DFT results

tetragonal ordered Ga0.5Al0.5Sb [#115], lithium-for-gallium substitution, ordered alloy by DD-RSH-CAM → r_min(Li–Sb), charge state q = -1 2.59 Å, lithium displacement from the lattice site in the -1 charge state 0.03 Å, r_min(Li–Sb), charge state q = -2 2.59 Å, lithium displacement from the lattice site in the -2 charge state 0.03 Å